At the PBEsol level, HfO₂, tetragonal, S.G. P42/nmc, 6.25% of cation sites occupied by Si (coherent with the (111) plane of the polar phase at -3% biaxial strain, in its own most stable orientation, one SQS supercell (Hf₃₀Si₂O₆₄)) (remark: the same calculation in r2SCAN+rVV10 missed its lab check; the monoclinic phase is strongly distorted; the tetragonal cell is distorted, and is tetragonal only on average) shows an energy relative to the monoclinic film of -31.7 meV per formula unit.
According to r²SCAN+rVV10, Hf₀.₅Zr₀.₅O₂ in the antipolar Pbca structure with a cation-site Si doping level of 6.25% (coherent with the (111) plane of the polar phase at +1% biaxial strain, in its own most stable orientation, one SQS supercell (Hf₁₅Zr₁₅Si₂O₆₄)) (remark: not checked against measurements; the monoclinic phase is strongly distorted) has an energy relative to the monoclinic film of -8.3 meV per formula unit.
According to LDA, tetragonal (P42/nmc) ZrO2 with Si on 6.25% of the cation sites (clamped to the polar phase's (111) plane at +3% biaxial strain, in its own lowest orientation, one quasi-random Zr30Si2O64 cell) (remark: the same calculation in r2SCAN+rVV10 missed its lab check; the tetragonal cell is distorted, and is tetragonal only on average) has an energy relative to the monoclinic film of -29.7 meV per formula unit.
According to PBEsol, antipolar orthorhombic (Pbca) ZrO2 with Al on 6.25% of the cation sites and compensating vacancies on 1.56% of the O sites (clamped to the polar phase's (111) plane at +3% biaxial strain, in its own lowest orientation, one quasi-random Zr30Al2O63 cell) (remark: not checked against measurements) has an energy relative to the monoclinic film of 68.4 meV per formula unit.